Calculated properties

Compound; Method; Remark; 0 K thermochemical threshold energy [eV]
electron-induced cleavage of a free SnH₂(NH₃) molecule into neutral SnH₂, the NH₃⁺ fragment ion and 2 outgoing electrons; CCSD(T)//ωB97X-D3(BJ); not checked against measurements; 10.92